Calculated properties

C15 NbCr<sub>2</sub>, uniaxial strain ∥ [001]: -0.8%; LAK; DOS near E<sub>F</sub> (about ±0.2 eV): 0.916 states/eV per atom; energy relative to the unstrained structure: 0.371 meV per atom; uniaxial stress (+ tensile, − compressive): -0.967 GPa
MgNiO<sub>2</sub> (I4<sub>1</sub>/amd, no. 141), +2% biaxial strain in (001), no Poisson relaxation; PBEsol (remark: not the ground state); DOS near E<sub>F</sub> (about ±0.2 eV): 0.255 states/eV per atom; spin polarisation near the Fermi level: -21.75 %; largest atomic spin magnetic moment: 1.454 μ_B; energy relative to the unstrained structure: 8.916 meV per atom; ⟨σ<sub>∥</sub>⟩ (tension positive): 7.457 GPa
Mg<sub>6</sub>ZnAl (Pm-3, no. 200); r²SCAN+D3(BJ) (remark: doubtful); DOS near E<sub>F</sub> (about ±0.2 eV): 0.298 states/eV per atom
Ta<sub>3</sub>Mo (Cmcm, no. 63), at the lattice parameters of V<sub>3</sub>Mo; PBEsol; EPC constant λ: 0.487; electron mean free path λ (300 K): 9.579 nm
TiMg<sub>2</sub> (P6/mmm, no. 191); r²SCAN (remark: doubtful: a missing or small moment may come from starting with too little spin, or none); DOS near E<sub>F</sub> (about ±0.2 eV): 1.274 states/eV per atom; avg. Fermi velocity v<sub>F</sub>: 2.401 10⁵ m/s; direction-averaged ω<sub>p</sub>: 3.487 eV; basal-plane Drude plasma energy ħω_p: 2.880 eV; Drude plasma frequency for light polarized along c: 4.460 eV; direction-averaged ρλ: 9.853 10⁻¹⁶ Ω m²
YRu2GeSi (I4mm), +2% biaxial strain in the (001) plane; r²SCAN+SOC (remark: doubtful: the average over energy may be far from the value at the Fermi level itself, and can even change the other way); DOS near E<sub>F</sub> (about ±0.2 eV): 0.434 states/eV per atom
MgYAlSn2 (P3m1), on the lattice of MgYAlGe2; HSE03; DOS near E<sub>F</sub> (about ±0.2 eV): 0.159 states/eV per atom
ZrHf<sub>2</sub>Ru<sub>3</sub> (P4/mmm, no. 123), at the lattice parameters of ZrTi<sub>2</sub>Ru<sub>3</sub>; WC; DOS near E<sub>F</sub> (about ±0.2 eV): 0.256 states/eV per atom
TaTi<sub>5</sub>Rh<sub>2</sub> (P-4m2, no. 115); PBEsol; lowest optical phonon frequency at Γ (imaginary shown as negative): 110.1 cm^-1
Al<sub>2</sub>S<sub>3</sub> (I4<sub>1</sub>md, no. 109); r²SCAN; computed minimum direct band gap: 3.685 eV [experimental value: Al2S3 (P61): band gap = 4.1 eV]
bixbyite In<sub>2</sub>O<sub>3</sub>; TASK; computed minimum direct band gap: 2.637 eV [experimental value: band gap = 2.7 eV]
post-aragonite SrCO<sub>3</sub> (Pmmn, no. 59); PBEsol; heat of formation: -2.29 eV per atom [experimental value: SrCO3 (Pnma): formation enthalpy = -1220.1 kJ/mol (298 K)]
PtIr<sub>2</sub>CuAl<sub>4</sub> (P4mm, no. 99); HISS; computed band gap E<sub>g</sub>: 0.00 eV
LaAgTe (P4/nmm), -0.75% uniaxial strain along [100]; r²SCAN; average volume per atom: 29.7 Å3/atom
B<sub>3</sub>NP<sub>2</sub> (Imm2, no. 44), uniaxial strain ∥ [001]: +1.2%; GFN1-xTB (tight binding); energy relative to the unstrained structure: 1.468 meV per atom; uniaxial stress (+ tensile, − compressive): 4.041 GPa
Mg<sub>3</sub>Zn<sub>2</sub>Se<sub>5</sub> (I-4m2, no. 119), +3% strain along the [110] axis, no transverse cell relaxation; PBEsol; static k value: 8.7